Simulation summary

r2SCAN+rVV10 predicts that a film of InTaO4(11-1) [P2/c] on SrNb2O6(011) [P21/c] has a work of separation of 0.87 J m⁻², a shortest interfacial contact distance of 2.13 Å and an interfacial dipole shift of 1.59 eV. r2SCAN+rVV10 predicts that P3121 Se(10-10) on R-3c InBO3(10-11) has a work of separation of 0.44 J m⁻², a shortest interfacial contact distance of 2.71 Å and an interfacial dipole shift of -0.68 eV. r2SCAN+rVV10 predicts that I4mm BaSrTi2O6(100) [perovskite (110)] on P-4m2 AlInP2(112) [zincblende (110)] has a work of separation of 1.38 J m⁻², a shortest interfacial contact distance of 1.81 Å and an interfacial dipole shift of -2.00 eV. r2SCAN+rVV10 gives a film of XeIF7(112) [I4/m] on CdS(110) [F-43m] a work of separation of 0.26 J m⁻², a shortest interfacial contact distance of 2.53 Å and an interfacial dipole shift of -0.19 eV. r2SCAN+rVV10 predicts that a film of LaMg3(110) [Fm-3m] on CaCl2(010) [Pnnm] (remark: this method failed a lab check: work of separation) has a work of separation of 0.52 J m⁻². r2SCAN+rVV10 predicts that a film of GaN(10-10) [P63mc] on SrZn2As2(10-11) [P-3m1] has a work of separation of 1.03 J m⁻², a shortest interfacial contact distance of 1.98 Å and an interfacial dipole shift of 0.59 eV. r2SCAN+rVV10 gives a film of Ta2C(0001) [P-3m1] on Be2C(111) [Fm-3m] (remark: this method failed a lab check: work of separation) a work of separation of 4.58 J m⁻². r2SCAN+rVV10 predicts that C2/m ZnV2O6(10-1) on P-62m CaAgAs(10-10) has a work of separation of 1.17 J m⁻², a shortest interfacial contact distance of 1.85 Å and an interfacial dipole shift of 1.93 eV.